Calculated properties

Q: What does harmonic transition-state theory on r²SCAN+rVV10//rev-vdW-DF2 give for the dissociation of Mo(NH)(CO)4* into Mo(CO)4* and NH* on Mo/N-terminated β-Mo2N(001) (remark: the same calculation in rev-vdW-DF2 missed its lab check on barriers)?
A: The log10(kf/s⁻¹) at 200 °C is 6.4, the log10(kf/s⁻¹) at 300 °C is 7.6 and the log10(kf/s⁻¹) at 400 °C is 8.5.

Q: What does LAK on r²SCAN geometries give for an In atom (bonded to 6 O at 2.08 to 2.40 Å) in a-InGaZnO (In:Ga:Zn = 10:1:1) (sample 2, generated by quenching, no defect introduced) (remark: such values missed their lab check, which had only other elements; a learned potential made the glass; the sign means little, as η is near 1)?
A: The ¹¹⁵In quadrupole coupling C_Q (eQV_zz/h) is -260 MHz.